Computed values

An O atom (bonded to 1 In, 1 Ga and 1 Zn; to 2 In, 1 Ga and 1 Zn without the defect; 2.68 Å from the defect) at interstitial H (charge -1; as a hydroxyl; nearest metals Ga at 2.5 Å, Zn at 2.5 Å, Ga at 2.9 Å, Zn at 2.9 Å and Zn at 3.2 Å) in a-InGaZnO$_{4}$ (low density, 4.75 g/cc) was studied in LAK on r2SCAN geometries (remark: such values missed their lab check; a learned potential made the glass; metals trap two of the electrons, and in HSE06 such forms are almost never as stable as charge +1; includes a lasting rearrangement of the glass), where its oxygen-17 quadrupolar coupling C_Q equals 4.52 MHz.
A C atom (in C2H5; bonded to 2 H and C, and to Si of the surface) of reacted GaEt3 (split into C4H10ClGa (with Cl from the slab, with no bond to the surface) and C2H5 (on Si)) on (2×1)-reconstructed Si(100) surface with each dimer atom capped by one Cl (adsorption density 0.85 nm⁻²) was studied in HSE06 ΔSCF on r2SCAN+rVV10 geometries (remark: not checked against measurements; other products may be lower), where its core-level C 1s binding-energy shift (relative to C bonded to 2 H, C and Ga in gaseous GaEt3) equals -0.28 eV.